NiCo₄Ti (F4̄3m) by MACE-MPA-0 (machine-learned potential) => volume 12.0 Å³ per atom
InNiY (P6̄2m), (101̄0) in-plane biaxial strain of +3% by SevenNet-l3i5 (machine-learned potential) => volume 20.9 Å³ per atom
SnGaInPt₃La₃ (Pm), (100) in-plane biaxial strain of -3% by PET-OMAD-S (machine-learned potential) => volume 22.0 Å³ per atom
CdHg3Zn4Te8 (P3m1) by SOGGA => volume 30.7 Å³ per atom
C10H10F6ClN2P (C2/m) by rVV10 => volume 11.4 Å³ per atom
Cu₂Fe (P2₁/m) by SevenNet-l3i5 (machine-learned potential) (remark: not the ground state) => volume 11.8 Å³ per atom
BaSi₇P₁₀ (P1), (001) in-plane biaxial strain of -0.8% by DFT-HSE06 => volume 20.2 Å³ per atom
Ni3AgSn2Sb (Cm), -3% biaxial strain in the (100) plane by DFT-HSE06 => volume 16.9 Å³ per atom
Ba2ZnAl (Imm2), -0.75% biaxial strain in the (100) plane by optB88-vdW => volume 33.0 Å³ per atom
Ir₂Ta (Cmmm), ε_[100] = -1.5%, uniaxial by DFT-r2SCAN => volume 15.2 Å³ per atom
ScCrW4 (Cm) by DFT-r2SCAN => volume 15.8 Å³ per atom
NbOCl2 (C2/m) by SCAN+rVV10 => volume 20.0 Å³ per atom
Sc₂LuAl₃O₉ (P3m1) by MACE-MPA-0 (machine-learned potential) => volume 12.2 Å³ per atom
quaternary Heusler CrFeCoGe (F-43m), -0.8% biaxial strain in the (001) plane by r2SCAN+rVV10 => volume 11.3 Å³ per atom
Mg3Cd3Se5Te (P3m1) by PET-OMat-S (machine-learned potential) => volume 29.4 Å³ per atom
ZnSc₂LaN (P4/mmm) by mBEEF => volume 20.2 Å³ per atom